DFT results

- bare W(110), surface W atom (bonded to 10 W, and to N of the adsorbate; 0.1 Å above the adsorbate-free surface's top heavy atom; one of 2 alike) beside intact adsorbed N2H4, coverage 0.88 per nm²: r2SCAN+rVV10 min. W-W bond distance 2.71 Å, largest bonded W–W distance 3.21 Å, W–N bond length to the adsorbate 2.28 Å